Simulation summary

hexagonal PtNi (P$\bar{6}$m2) was studied in DFT (PBE), where its a-axis lattice constant equals 2.721 Å, its lattice constant c equals 4.248 Å, its crystal density equals 15.47 g/cm^3 and its mean distance to the closest neighbouring atom equals 2.642 Å.